Simulation summary

Crystal  System  Method  Remark  Enthalpy change from the free reactants at 298 K [kJ/mol]
product complex of the gas-phase ligand exchange Ni(acac)2 + AlCl3 → Ni(acac)Cl + Al(acac)Cl2  triplet; acac: acetylacetonate  ωB97M-V//ωB97X-D3(BJ)  not checked against measurements; a ground state's spin is unsure  -198.7